According to MACE-MPA-0 (machine-learned potential), LiGa3 (Pm-3m, cubic) has a volume of 17.0 Å³ per atom.

According to r²SCAN, ZrTa3O6 (R-3, rhombohedral) has a volume of 14.0 Å³ per atom.

At the OFR2 level, CoAu2Sn2 (P3m1, trigonal) (remark: doubtful: it relaxed to a cell whose proportions differ from the given one's by over 8%) shows a volume of 19.3 Å³ per atom.

At the HSE06 level, Na2Li2TiS2O2 (C2/m, monoclinic) (under an applied pressure of 8 GPa) shows a strong optical absorption onset E_onset at 10 μm⁻¹ of 2.566 eV, a reflectance at 589 nm of 22.35 %, a real refractive index (589 nm) of 2.767, an imaginary part of the refractive index at 589 nm of 0.253, a real refractive index (193 nm) of 1.820 and an imaginary part of the refractive index at 193 nm of 0.950.

At the HSEsol level, C2H7N3O2 (P-1) shows a calculated band-gap energy of 5.12 eV.

According to PBEsol+SOC, La6IrO12 (R-3, rhombohedral) has a magnetic moment per atom of 0.14 Bohr magnetons per atom.

According to r2SCAN-L, SrTaO3 (I4/mcm, tetragonal) has a density of states N(E) averaged over approximately EF ± 0.2 eV of 0.244 states/eV per atom.

According to PET-OMat-S (machine-learned potential), Pb2MgCdSn2Se6 (C2, monoclinic) ((010) plane strained biaxially by -0.5%) has an E_strain of 0.340 meV per atom and an avg. in-plane stress (+ = tension) of -0.410 GPa.